DFT results

When Tl2ZrCl4Br2 [C2/m] is calculated with r²SCAN, the electron effective mass is 1.84 m_0.